{"compound": "Ti4Nb4Ir", "space_group": "I4/mmm", "system": "(100) surface, 9.6 Å film", "method": "r²SCAN+SOC", "density of states within about 0.2 eV of the Fermi energy [states/eV per atom]": 1.057}
{"compound": "Co2AgCu2 intermetallic", "space_group": "P3m1", "method": "MACE-MPA-0 (machine-learned potential)", "G_VRH [GPa]": 45.03, "E_Hill [GPa]": 121.3, "elastic stiffness c11 [GPa]": 227.6, "elastic stiffness c12 [GPa]": 122.6, "elastic stiffness c13 [GPa]": 71.43, "elastic stiffness c33 [GPa]": 212.2}